DFT results

Q: What does DFT-r2SCAN give for monoclinic CIn₂ (space group P2)?
A: The formation energy from the elements is 0.02 eV atom⁻¹.

Task: estimate the r2SCAN+rVV10 result for MgZrSe3 (space group Fddd).
Answer: formation energy from the elements -1.46 eV atom⁻¹

Q: What does DFT-HSE06 give for monoclinic CuF₇SrZn (space group P2₁/c)?
A: The formation energy from the elements is -2.58 eV atom⁻¹.

Task: estimate the r2SCAN+rVV10 result for InReS3 (space group P-1).
Answer: formation energy from the elements -0.54 eV atom⁻¹

Task: estimate the DFT-r2SCAN result for triclinic CaNb₂S₆ (space group P1).
Answer: formation energy from the elements -1.31 eV atom⁻¹

Task: estimate the DFT-r2SCAN result for MnV11N6H2 (space group Imm2).
Answer: formation energy from the elements -0.88 eV atom⁻¹

Q: What does r2SCAN+rVV10 give for tetragonal GeSSi (space group P4/mmm)?
A: The formation energy from the elements is -0.25 eV atom⁻¹.

Q: What does DFT-r2SCAN give for hexagonal MnNiSi (space group P6̄2m)?
A: The formation energy from the elements is -0.52 eV atom⁻¹.

Task: estimate the r2SCAN+rVV10 result for triclinic Ir₂O₇Ru (space group P1̄).
Answer: formation energy from the elements -0.95 eV atom⁻¹

Task: estimate the r2SCAN+rVV10 result for hexagonal AlNi₄PSe₄ (space group P6₃mc).
Answer: formation energy from the elements -0.55 eV atom⁻¹

Task: estimate the r2SCAN+U+rVV10 result for monoclinic F₄SnV (space group P2₁/c).
Answer: formation energy from the elements -2.68 eV atom⁻¹

Task: estimate the DFT-r2SCAN result for orthorhombic Sc₂Se₅Sr₂ (space group Cmc2₁).
Answer: formation energy from the elements -2.10 eV atom⁻¹

Q: What does DFT-r2SCAN give for cubic Ga₄Nb (space group Im3̄m)?
A: The formation energy from the elements is 0.00 eV atom⁻¹.

Q: What does r2SCAN+U give for tetragonal MoO₅V (space group P4/n)?
A: The formation energy from the elements is -2.15 eV atom⁻¹.

Q: What does DFT-r2SCAN give for Ta5C3 (space group C2/m)?
A: The formation energy from the elements is -0.70 eV atom⁻¹.

Q: What does r2SCAN+rVV10 give for hexagonal C₆Mn₃N₈S₃ (space group P6̄)?
A: The formation energy from the elements is -0.02 eV atom⁻¹.